Calculations on Sr6V9O2S22 (P-1) with r²SCAN yield an a-axis hole mass mh,a of 4.8 m_0.
With r²SCAN, we obtain for Sr3CuIrO6 (C2/c) a hole mass along the b-axis of 2.3 m_0, a hole band mass in a direction inclined at 11° to [100] of 4.8 m_0 and a valence-band hole effective mass at an angle of 11° to the reciprocal axis c* of 14 m_0.
Calculations on the cesium cerium gold telluride CsCeAuTe₃ (Cmcm, No. 63) with r2SCAN+rVV10 yield an a-axis hole mass mh,a of 0.46 m_0 and a mh* (∥ c) of 2.1 m_0.
Calculations on LiGa(CO₃)₂ (R3̄, No. 148) with r²SCAN yield an in-plane (ab) hole effective mass of 2.4 m_0 and a mh* (∥ c) of 23 m_0.
With r2SCAN+rVV10, we obtain for the potassium silver thorium sulfide KAgThS₃ (Cmcm, No. 63) an a-axis hole mass mh,a of 1.9 m_0, a hole mass along the b-axis of 2.8 m_0 and a mh* (∥ c) of 3.0 m_0.
With r2SCAN+U, we obtain for Ba6Co5O15 (P1) a mh* (23° from b*) of 3.0 m_0, a hole effective mass along a direction 14° from [111] of 7.1 m_0 and a hole effective mass along a direction 10° from [101̄] of 13 m_0.
With r²SCAN, we obtain for SrCa3S4 (Cmmm) a mh* (∥ c) of 0.88 m_0, an a-axis hole mass mh,a of 0.90 m_0 and a hole mass along the b-axis of 0.93 m_0.
Calculations on the rubidium yttrium bismuth telluride Rb₂YBiTe₄ (P2/m, No. 10) with r2SCAN+rVV10 yield a hole mass along the b-axis of 0.44 m_0, an a-axis hole mass mh,a of 1.8 m_0 and an effective hole mass along the ab-plane normal of 6.2 m_0.